First-principles data

- magnesium hafnium oxide MgHf$_{2}$O$_{5}$ (space group Cmc2$_{1}$, orthorhombic), neutral H in an interstitial position, 32 atoms per supercell: r2SCAN+rVV10 net spin moment of the cell 1 μB, largest spin moment on one atom 0.100 μB
- Cd6HgS6Se (space group R3m), neutral Cd vacancy (site 4 of 6), 42-atom cell: DFT (r2SCAN) (remark: doubtful) net spin moment of the cell 0.136 μB, largest spin moment on one atom 0.233 μB